Compound, Symmetry, System, Method, Result
MoAl12, Im-3, "Nb substituting for Mo, 1 in 4", r²SCAN, "unit-cell parameter a 7.555 Å; doped-site bond distance d_avg, averaged over the 12 nearest neighbours 2.737 Å; relative change in volume per atom 0.797 %"
Nb2RuIr9, "P4/mmm, tetragonal", "neutral Ru-site vacancy, 48-atom simulation cell", HSE12, "near-Fermi-level density of states (DOS, window half-width ≈ 0.4 eV) 0.413 states/eV per atom"